tetragonal Sc4ZrAg [P4/mmm], +2.4% biaxial strain parallel to (001)
functional: PBEsol
density of states within about 0.2 eV of the Fermi level: 1.501 states/eV per atom
energy relative to the unstrained cell: 5.536 meV/atom
mean in-plane stress, positive in tension: 1.732 GPa